gas-phase reaction Mg(NEtMe)2 → Mg(NHMe)(NEtMe) + C2H4 / CCSD(T)//PBE0-D3(BJ) (remark: not checked against measurements) / reaction enthalpy ΔHr at T = 298 K: 82.5 kJ mol⁻¹
gas-phase reaction Zn(C2H5)I → ZnHI + C2H4 / r²SCAN+rVV10//PBE0-D3(BJ) (remark: not checked against measurements) / reaction enthalpy ΔrH at T = 298 K: 115.9 kJ mol⁻¹
gas-phase reaction cyclo[C(CH(CH3)2)CH2CH2C(CH3)CHCH] → cyclo[C(CH(CH3)2)CHCH2C(CH3)CHCH] + H / ωB97M(2)//PBE0-D3(BJ) (remark: not checked against measurements) / reaction enthalpy ΔrH at T = 298 K: 319.8 kJ mol⁻¹
gas-phase abstraction reaction of H atoms with SiHCl3 to give SiCl3 and H2 / PBE0-D3(BJ)//ωB97X-D3(BJ) / enthalpy change of the reaction at 298 K: -50.3 kJ mol⁻¹
gas-phase ligand-exchange reaction Al(CH3)2Cl + AlH3 → AlH(CH3)Cl + AlH2(CH3) / PW6B95-D3(BJ)//ωB97X-D3(BJ) (remark: not checked against measurements) / enthalpy change of the reaction at 298 K: 3.6 kJ mol⁻¹
gas-phase reaction TeH(OMe) → Te + MeOH / ωB97M(2)//PBE0-D3(BJ) (remark: not checked against measurements; spin-orbit coupling is treated only roughly) / reaction enthalpy ΔHr at T = 298 K: 46.7 kJ mol⁻¹
gas-phase ligand-exchange reaction ZnCl2 + AlI3 → ZnClI + AlClI2 / PW6B95-D3(BJ)//ωB97X-D3(BJ) (remark: not checked against measurements) / enthalpy change of the reaction at 298 K: -33.1 kJ mol⁻¹
gas-phase H2O activation by Ru(CO)4 through oxidative addition to yield RuH(OH)(CO)4 / PW6B95-D3(BJ)//ωB97X-D3(BJ) (remark: the same calculation in ωB97M-V missed its lab check on transition metals' reaction enthalpies) / enthalpy change of the reaction at 298 K: -13.8 kJ mol⁻¹